Calculated properties

electron-induced dipolar dissociation of gaseous ClNO into O⁻ and NCl⁺ / B2GP-PLYP-D3(BJ)//ωB97X-D3(BJ) (remark: not checked against measurements) / thermodynamic threshold energy at 0 K: 14.67 eV
gas-phase ion-pair formation e⁻ + MoO2Cl(NEt2) → MoOCl(NEt2)⁺ + O⁻ + e⁻ / PBE0-D3(BJ)//ωB97X-D3(BJ) (remark: not checked against measurements) / thermodynamic threshold energy at 0 K: 12.20 eV
dissociative ionization of gaseous MoOBr2 into MoBr2 + O⁺ + 2 e⁻ by electron impact / B2GP-PLYP-D3(BJ)//ωB97X-D3(BJ) (remark: not checked against measurements) / thermodynamic threshold energy at 0 K: 20.54 eV
electron-induced dipolar dissociation of gaseous CrOBr2 into O⁻ and CrBr2⁺ / PBE0-D3(BJ)//ωB97X-D3(BJ) (remark: not checked against measurements) / thermodynamic threshold energy at 0 K: 12.39 eV
gas-phase dissociative ionization e⁻ + RuCpMe → RuMe⁺ + Cp + 2 e⁻ / CCSD(T)//ωB97X-D3(BJ) (remark: not checked against measurements; a large triples correction; a ground state's spin is unsure) / thermodynamic threshold energy at 0 K: 11.67 eV
the gas-phase dissociative ionization e⁻ + CH3CF3 → CF3⁺ + CH3 + 2 e⁻, parent molecule: 1,1,1-trifluoroethane / PBE0-D3(BJ)//ωB97X-D3(BJ) / thermodynamic threshold energy at 0 K: 13.30 eV
gas-phase ion-pair formation e⁻ + GaHMeCl → GaHCl⁺ + CH3⁻ + e⁻ / PBE0-D3(BJ)//ωB97X-D3(BJ) (remark: not checked against measurements) / thermodynamic threshold energy at 0 K: 10.75 eV
the gas-phase dissociative ionization e⁻ + TiF4(C2H4) → TiF4 + C2H4⁺ + 2 e⁻ / r²SCAN-D4//ωB97X-D3(BJ) (remark: not checked against measurements) / thermodynamic threshold energy at 0 K: 10.34 eV